DFT results

According to ωB97M-V with measured sublimation enthalpies, the reaction MoH2Cp2(g) + 5 N2H4(g) → Mo(s) + 10 HCN(g) + 11 H2(g) (remark: this method missed its lab check) has a heat of reaction at 298 K (ΔH) of 6.97 eV.
At the ωB97M(2) with measured sublimation enthalpies level, the reaction Ru(CH2CHCHCH2)(CO)3(g) + 9/16 chd(g) → Ru(s) + 15/16 C6H6(g) + 13/16 CH2CHCHCH2(g) + 3/2 CO2(g) (chd: 1,3-cyclohexadiene) (remark: the same calculation in ωB97M-V missed its lab check) shows a heat of reaction at 298 K (ΔH) of -0.50 eV.